Calculated properties

Task: estimate the transition-state theory on r2SCAN+rVV10 with PBEsol's prefactor result for a single Ir atom adsorbed at the B step edge (triangular microfacet) of Pt(111) (remark: this method missed its lab check on barriers; functionals disagree on its spin; the slab's magnetism may be an artefact; the prefactor is assumed, and may be tenfold off).
Answer: rate per path of descending the step by exchange (25 °C) 2.6e+06 s⁻¹, rate per path of descending the step by exchange (100 °C) 4.1e+07 s⁻¹, rate per path of descending the step by exchange (250 °C) 9.6e+08 s⁻¹ and rate per path of descending the step by exchange (400 °C) 5.5e+09 s⁻¹

Task: estimate the BEEF-vdW on rev-vdW-DF2 geometries result for an ordered monolayer of the thiol C6HF5S (R-SH → RS* + H*, R = pentafluorophenyl, H* on a surface anion) on pristine GaN(101̄0) (2.43 molecules per nm², 2 per cell) (remark: this kind of calculation missed its lab check; such changes were mostly too negative).
Answer: change in work function on coating (the step in the vacuum level, with no band bending) 0.50 eV

Q: What does r2SCAN+rVV10 give for a rearranged form of fluorinated α-Al2O3(1-102), with terminal F and bridging F, after adsorbing 4.9 HF per nm² (1.22 nm² cell) (remark: a rebuilt layer, which a real surface needn't reach)?
A: The mean Bader charge before the modification (surface F bonded to 1 H of the added atoms) is -0.89 e, the mean Bader charge after the modification (surface F bonded to 1 H of the added atoms) is -0.81 e, the mean length of the intact back bonds to Al before the modification (surface F bonded to 1 H of the added atoms) is 1.857 Å and the mean length of the intact back bonds to Al after the modification (surface F bonded to 1 H of the added atoms) is 1.800 Å.

Task: estimate the DD-PBE0 on HSE06 geometries result for the Mg_Si-Si_N associate in β-Si₃N₄ (P6₃/m, No. 176) (charge 0, spin 1/2, on the N site with 3 Si at a mean 1.73 Å, about Cs symmetry, nucleus: Si with 3 N at 1.74 to 1.77 Å and 1 Mg at 2.45 Å, 3.11 Å from the atom with the most spin).
Answer: net spin on the atom (in its Voronoi cell) 0.261 electrons

Q: What does DD-RSH-CAM give for Mnᵢ in Zn₄SeS₃ (P4̄3m, No. 215) (an ordered alloy) (remark: a lower state may be missing; less sure for a partly filled d or f shell; this method missed its lab check)?
A: The transition level above valence band (+2/+1) is 3.01 eV and the transition level below conduction band (+2/+1) is 0.69 eV.

Task: estimate the r2SCAN+rVV10//rev-vdW-DF2 result for the reaction AlH2(iPr-amd)* → AlH(iPr-amd)* + H* on Al/Cu-terminated θ-CuAl2(101) (iPr-amd: N,N'-diisopropylacetamidinate) (remark: the same calculation in rev-vdW-DF2 missed its lab check).
Answer: activation barrier from the adsorbed reactant 0.26 eV and energy of the transition state relative to the gas-phase reactant -1.54 eV

Task: estimate the r2SCAN+rVV10//rev-vdW-DF2 result for the TaI₅* → TaI₄* + I* step on Al-terminated Al₃Ta(110) at a CH₃ precoverage of 7.2 nm⁻² (1.4 nm² cell) (remark: the same calculation in rev-vdW-DF2 missed its lab check on clean surfaces' barriers; the layer has a lower arrangement that the search missed; the layer rearranges into a higher form than its reference, and a lower one may exist; only an estimate, as no saddle converged).
Answer: activation barrier from the adsorbed reactant 0.12 eV

Q: What does r2SCAN+rVV10 give for the band of the bend of OH bonded to Si (the higher in wavenumber of 2 such; one mode per cell) at the reacting site after the step O-H* + SiMe3(NMe2) → O-SiMe3* + HNMe2 on hydroxylated α-quartz SiO₂(0001) with 9.7 geminal Si–OH per nm² (1.4 nm² cell) (remark: not checked against measurements; the product may have lower forms)?
A: The infrared intensity (per cell, field normal to the surface) is 4.9 km/mol.

Q: What does HISS give for an unsaturated bond on a Ga atom bonded to three N atoms, close to the interface of SiO₂ on the polar faces of Al₀.₂₅Ga₀.₇₅N (0.6 Å into the Al0.25Ga0.75N from interface 1, the metal face, (0001), of Al0.25Ga0.75N against SiO2, total charge 0, reaction: Ga-F + H2O → Ga-OH + HF) (remark: one path at one site in one model; not checked against measurements)?
A: The reaction energy (final less initial state) is 1.35 eV.

Q: What does r2SCAN ΔSCF on r2SCAN+rVV10 geometries give for a C atom (bonded to 3 H and N; one of 6 alike) of intact adsorbed Al(NMe2)3 on OH/H-terminated Si(100)-(2×1) (one of each per dimer, all OH on the same side of the dimer row) (coverage 0.85 per nm²) (remark: not checked against measurements; the surface is metastable, as it has a lower form; at best metastable, as a reacted form is lower)?
A: The core-level C 1s binding-energy shift (relative to C bonded to 3 H and N in gaseous Al(NMe2)3) is -1.29 eV, the initial-state part of the C 1s shift (relative to C bonded to 3 H and N in gaseous Al(NMe2)3) is -0.34 eV and the final-state (screening) part of the C 1s shift (relative to C bonded to 3 H and N in gaseous Al(NMe2)3) is -0.95 eV.

Task: estimate the r2SCAN+rVV10 result for a C atom (bonded to 3 H and Pt; one of 3 alike) of intact adsorbed Pt(MeCp)Me3 on bare Ge(100), with buckled dimers (p(2×2)) (coverage 0.78 per nm²) (remark: partly dissociated, with a bond stretched by over 18%; at best metastable, as a reacted form is lower).
Answer: bond length C-H 1.09 Å, bond length C-Pt 2.09 Å and height above the adsorbate-free surface's top heavy atom 3.2 Å

Task: estimate the PW6B95-D3(BJ)//ωB97X-D3(BJ) result for the reactant complex of the gas-phase protolysis MoOCl4 + CH3CH2OH → MoO(CH3CH2O)Cl3 + HCl (singlet) (remark: not checked against measurements).
Answer: enthalpy at 298 K relative to the separated reactants -65.9 kJ/mol

Q: What does r²SCAN give for an O atom (bonded to 2 In, 1 Ga and 1 Zn; 3.35 Å from the defect) at an O vacancy holding one H (charge -1; as H on metal; the missing O was bonded to 3 In and 1 Zn; nearest metals In at 1.6 Å, In at 2.0 Å, Zn at 2.1 Å, In at 2.7 Å and In at 3.4 Å) in amorphous multicomponent oxide with In, Ga and Zn cations in a mole ratio of 5:1:3 (remark: not checked against measurements; a learned potential made the glass; it may ionize in a larger cell; metals trap two of the electrons, and in HSE06 such forms are almost never as stable as charge +1; without the cell's charged background, about 0.2 eV higher per unit of positive charge; with the core hole its sign may differ)?
A: The initial-state O 1s binding-energy shift (relative to its element's mean in the defect-free film) is -0.03 eV and the initial-state O 1s binding-energy shift (relative to the same atom without the defect) is 0.02 eV.

Q: What does HSE give for F on O's site next to a vacancy of O in hexagonal La2O3 (P-3m1) (in its lowest form at each charge) (remark: the supercell may bias an open shell's anisotropy; not checked against measurements)?
A: The slope of the formation energy with tensile biaxial strain in the (001) plane (charge -1, Fermi level at the valence band top) is -121 meV/%, the slope of the formation energy with tensile strain under uniaxial stress along [100] (charge -1, Fermi level at the valence band top, minimum over orientations) is -32 meV/% and the slope of the formation energy with tensile strain under uniaxial stress along [100] (charge -1, Fermi level at the valence band top, maximum over orientations) is 2 meV/%.

Task: estimate the HSE result for H_i near the a-La₂O₃/a-SiO₂ interface (3.1 Å into the amorphous La2O3 from interface 1, bonded to 1 La + 1 O at charge +1, bonded to 3 La at charge -1) (remark: one site in one model).
Answer: net spin moment (charge state -1) 0.00 μB, length of the H atom's shortest bond, to La (charge state -1) 2.374 Å and intrinsic atomic orbital (IAO) charge of the H atom (charge state -1) -0.29 e

Task: estimate the harmonic transition-state theory on optB88-vdW//rev-vdW-DF2 result for SiH₄* → SiH₃* + H* on acac-precovered Mo(110) (2.3 acac/nm²) (1.75 nm² cell, acac: acetylacetonate) (remark: the same calculation in rev-vdW-DF2 missed its lab check on clean surfaces' barriers; the layer has a lower arrangement that the search missed; no saddle, as the path falls straight to the products).
Answer: log10 of the backward rate constant in s⁻¹ (300 °C, per site at unit coverages) 10.9 and log10 of the reaction probability per collision from the gas (300 °C, if the layer doesn't block it) 0.0

Q: What does r²SCAN give for interstitial hydrogen near the interface between GeO₂ and Ge(110) (1.3 Å into the amorphous GeO2 from interface 2, bonded to 1 O at charge +1, bonded to 1 O at charge -1) (remark: one site in one model; one charge is only metastable; its rebonding leaves an atom further out short of a bond; the H stays a proton, with its electrons on the stack's own atoms; the same calculation in HSE06 missed its lab check)?
A: The transition level above valence band of Ge (+1/0) is 0.64 eV.

Task: estimate the LAK on r2SCAN geometries result for the R3m phase of InGaZnO₄ with iodine impurities occupying 1.56% of the oxygen lattice sites (7.7×10²⁰ per cm³) (crystal with Ga and Zn in separate layers, periodic array of neutral dopants, site beside 1 Ga and 3 Zn, at the undoped r2SCAN lattice, no spin-orbit coupling) (remark: the same calculation in HSE06 missed its lab check).
Answer: calculated change in the band gap (undoped host with as many electrons in jellium) 0.010 eV, rise of the absorption edge (undoped host with as many electrons in jellium) 0.990 eV, optical effective mass (undoped host with as many electrons in jellium) 0.393 m_e and unscreened plasma energy (undoped host with as many electrons in jellium) 1.64 eV

Task: estimate the HSE result for Sr_Al in AlN (aluminum nitride) (charge +1, spin 1, about Cs symmetry, nucleus: N with 4 Al at 1.85 to 1.90 Å, 2.78 Å from the atom with the most spin, mean of 2 alike).
Answer: isotropic ¹⁴N hyperfine coupling a 1.81 MHz, axial ¹⁴N hyperfine coupling b (A∥ = a + 2b) 1.56 MHz, net spin on the atom (in its Voronoi cell) 0.053 electrons, net s spin on the atom (in its PAW sphere) 0.002 electrons and net p spin on the atom (in its PAW sphere) 0.040 electrons

Task: estimate the LAK on r2SCAN geometries result for an O atom (bonded to 2 In and 1 Ga at 1.81 to 2.23 Å) in amorphous In-Ga-Zn oxide (In:Ga:Zn = 3:2:1) (defect-free, quenched sample 3) (remark: such values missed their lab check; a learned potential made the glass).
Answer: quadrupole coupling C_Q of ¹⁷O 3.88 MHz

Q: What does r²SCAN give for vacancy-assisted Au migration in Mo₃Si (molybdenum silicide) (Pm3̄n, No. 223) (on Mo's site, paired with a vacancy of Mo, rich limits set by the pure elements or spontaneous vacancies, ignoring other compounds) (remark: this method missed its lab check; an upper bound; diffusion in real samples may be far faster)?
A: The activation energy of diffusion with equilibrium vacancies (Mo-rich) is 3.81 eV and the activation energy of diffusion with equilibrium vacancies (Si-rich) is 3.37 eV.

Task: estimate the rev-vdW-DF2 result for the Rh(111) surface step CH₃CH₂OH(a) → CH₃CHOH(a) + H(a) (1.9 MeCp/nm² preadsorbed) (1.57 nm² cell).
Answer: C-H distance in the transition state (breaking bond) 1.54 Å, magnitude of the transition state's imaginary frequency (rigid slab) 883 cm-1, net Bader charge on the adsorbate in the transition state -0.04 e and zero-point correction to the forward barrier -0.18 eV

Q: What does r²SCAN give for an O atom (bonded to 2 In and 1 Ga; 3.14 Å from the defect) at interstitial H (charge -1; as H on metal; nearest metals In at 1.8 Å, In at 2.1 Å, Zn at 3.0 Å, In at 3.1 Å and In at 3.4 Å) in amorphous In-Ga-Zn oxide (In:Ga:Zn = 4:1:1) (remark: not checked against measurements; a learned potential made the glass; usually not the lowest form at this charge; without the cell's charged background, about 0.2 eV higher per unit of positive charge; with the core hole its sign may differ)?
A: The initial-state O 1s binding-energy shift (relative to its element's mean in the defect-free film) is -0.54 eV and the initial-state O 1s binding-energy shift (relative to the same atom without the defect) is -0.16 eV.

Q: What does r2SCAN-D4//ωB97X-D3(BJ) give for gaseous Pt(vtms)(CO)2 (name: dicarbonyl(vinyltrimethylsilane)platinum) (remark: not checked against measurements)?
A: The vertical ionization energy is 8.63 eV, the adiabatic ionization energy is 8.10 eV, the vertical electron affinity is 0.52 eV, the adiabatic electron affinity is 0.78 eV and the anion vertical detachment energy is 0.88 eV.

Q: What does r2SCAN+rVV10 give for the reaction F* + H* → HF(g) (recombinative desorption) at facing atoms of two dimer rows (Ge-F and Sn-H) on (001)-(2×1) surface of Ge, clean away from the reaction site (2.56 nm² cell)?
A: The F-H distance at the transition state (a bond that the reaction forms) is 1.34 Å, the Sn-H distance at the transition state (a bond that the reaction breaks) is 1.97 Å, the Ge-F distance at the transition state (a bond that the reaction breaks) is 2.01 Å and the lower bound on the transition state's imaginary frequency is 1100 cm-1.

Q: What does ωB97M-V/SMD//B3LYP-D4 give for the Si–O bond-breaking reaction of the OH⁻ anion with the silylated oxide or low-κ film model cluster SiH(CH₃)₂-OSiH₃ in water (3 further explicit waters, etchant at 1 mol/L, associative path) (remark: this method missed its lab check)?
A: The electronic energy of the reactant complex relative to the separated reactants is -26.0 kJ/mol, the electronic energy of the first transition state relative to the separated reactants (Si-O forms) is -6.6 kJ/mol, the electronic energy of the intermediate relative to the separated reactants (adduct) is -32.1 kJ/mol, the electronic energy of the second transition state relative to the separated reactants (Si-O breaks) is -19.6 kJ/mol and the electronic energy of the product complex relative to the separated reactants is -66.2 kJ/mol.

Task: estimate the rev-vdW-DF2 with HSE06 band edges result for Ba_Ta in ferroelectric LiTaO₃ (R3c, No. 161) (with the pure elements as reservoirs) (remark: not converged with the cell's size; not checked against measurements).
Answer: formation energy with Fermi level in mid gap 6.89 eV and most stable charge with Fermi level in mid gap -3 e

Task: estimate the transition-state theory with Eckart tunneling on PBE0-D3(BJ)//ωB97X-D3(BJ) result for Sb(N(CH₃)₂)3 + Al(CH₃)₃ → Sb(N(CH₃)₂)2(CH₃) + Al(N(CH₃)₂)(CH₃)₂ (gas phase) (remark: not checked against measurements; overstated, as the saddle lies below the reactants).
Answer: log10 of the rate constant in cm³ molecule⁻¹ s⁻¹ (100 °C, high-pressure limit) -14.5, log10 of the rate constant in cm³ molecule⁻¹ s⁻¹ (200 °C, high-pressure limit) -14.9, log10 of the rate constant in cm³ molecule⁻¹ s⁻¹ (300 °C, high-pressure limit) -15.0 and log10 of the rate constant in cm³ molecule⁻¹ s⁻¹ (400 °C, high-pressure limit) -15.1

Task: estimate the r2SCAN on HSE06 geometries result for the La_Zr-Ti_Hf associate in HfZrO₄ (hafnium zirconium oxide) (Pc, No. 7) (polar orthorhombic phase, Hf and Zr in alternate (001) planes, charge -2, spin 1/2, about C1 symmetry, nucleus: Zr with 7 O at 2.05 to 2.26 Å, 3.47 Å from the atom with the most spin) (remark: hardly checked against measurements for such a metal; the isotropic part lacks core polarization; in a test radical the isotropic part was over 25% off the all-electron value).
Answer: axial ⁹¹Zr hyperfine coupling b (A∥ = a + 2b) -0.19 MHz

Task: estimate the r²SCAN result for an O atom (bonded to 1 In and 3 Zn; to 1 In and 2 Zn without the defect; 2.93 Å from the defect) at interstitial H (charge -1; as a hydroxyl; nearest metals Ga at 2.3 Å, Zn at 2.5 Å, Zn at 3.0 Å, In at 3.2 Å and Zn at 3.4 Å) in amorphous multicomponent oxide with In, Ga and Zn cations in a mole ratio of 1:3:2 (remark: not checked against measurements; a learned potential made the glass; metals trap two of the electrons, and in HSE06 such forms are almost never as stable as charge +1; without the cell's charged background, about 0.2 eV higher per unit of positive charge; with the core hole its sign may differ).
Answer: initial-state O 1s binding-energy shift (relative to its element's mean in the defect-free film) 0.34 eV and initial-state O 1s binding-energy shift (relative to the same atom without the defect) 0.26 eV

Task: estimate the RPBE//rev-vdW-DF2 result for the decomposition of SiBr₂Cl* to SiBr₂* and Cl* on the Sc/Si-terminated (010) surface of ScSi indexed with c < a < b (remark: not checked against measurements).
Answer: reaction energy (each species adsorbed separately) -1.23 eV

Q: What does r2SCAN on r2SCAN+rVV10 geometries give for a C atom (in a molecule with no bond to the surface; bonded to 3 C and Ru; one of 2 alike) of intact adsorbed Ru(EtCp)2 on hydroxylated monoclinic HfO₂(1̄11) surface (2.3 terminal OH/nm², 2.3 bridging OH/nm²) (coverage 0.76 per nm²)?
A: The Bader charge of C (ground state) is -0.07 e, the Bader charge of C (with the core hole, counting its charge) is -1.17 e and the adsorbate's gain of Bader electrons with the core hole (which overstates the charge transfer) is 0.08.